DFT results

crystal & symmetry & case & theory & remark & result \\
\hline
rhombohedral Rb2AuBr (rubidium gold bromide) & R3m & - & DFT (PBEsol) & without LO-TO splitting & ω_max(Γ) 95 1/cm \\
CaRu2Ga3 & P6/mmm & - & DFT (PBEsol) & - & basal-plane ρλ 28.73 10⁻¹⁶ Ω m²; c-axis resistivity scaling figure of merit (ρ_0λ) 9.988 10⁻¹⁶ Ω m²; ν (Hill average) 0.320; longitudinal wave speed c_L in a polycrystal 5.043 km s⁻¹; transverse wave speed c_T in a polycrystalline solid 2.592 km s⁻¹; elastic Debye temperature θ_D 335.2 K \\
KNa2Sc3Se6 & Cm & - & HSE06 hybrid DFT & - & calculated band gap 2.3 eV \\
monoclinic As1 Br4 Sb3 Te4 & Cm & fixed Te4Sb3AsI4 cell & DSH & - & calculated band gap 1.4 eV \\
D022 VPt3 & I4/mmm & +0.75% strain applied along the [110] axis & HSE06 hybrid DFT & without LO-TO splitting & ω_max(Γ) 213 1/cm \\
AuGaTe2 & P1 & +1% biaxial strain in the (001) plane, other dimensions held & rVV10 & - & E_strain 1.369 meV/atom; ⟨σ_∥⟩ (tension positive) 0.692 GPa \\
Cd3Hg2Se2Te3 & R3m & - & DFT-LDA & - & volume per atom 31 Å³/atom \\
tetragonal Ag1 Hg1 Li1 S4 Si1 & I-4 & fixed AgLiHgSiSe4 cell & SevenNet-l3i5 (machine-learned potential) & without LO-TO splitting & ω_max(Γ) 418 1/cm \\
tetragonal MgHg2ZnTe4 (magnesium mercury zinc telluride) & P-4m2 & - & DFT (PBEsol) & without LO-TO splitting & ω_max(Γ) 269 1/cm \\
cubic F4 Ge1 & I-43m & - & PBEsol+D3(BJ) & - & lowest optical-branch frequency at the BZ center (negative for an imaginary mode) 122.6 1/cm \\
tetragonal Cr2 F2 O1 S2 Sr2 & I4/mmm & pressure: 12 GPa & HSE06 hybrid DFT & doubtful & calculated band gap 0.6 eV \\
orthorhombic As1 Ga2 In3 P4 & Imm2 & - & HSE06 hybrid DFT & without LO-TO splitting & ω_max(Γ) 356 1/cm \\
orthorhombic Al1 As3 Ga1 In2 P1 & Pmm2 & - & r2SCANh & - & calculated band gap 1.5 eV \\
tetragonal Br2 Cl4 Rb2 Se1 & I4/mmm & - & PBEsol+D3(BJ)-ATM & - & total (electronic + ionic) dielectric constant 8 \\
trigonal Cd3 S4 Se2 Zn3 & P3m1 & - & DFT (PBEsol) & - & volume per atom 23 Å³/atom \\
GaAlB2As4 & Amm2 & - & PET-OMAD-S (machine-learned potential) & - & formation energy per atom 0.0 eV/atom \\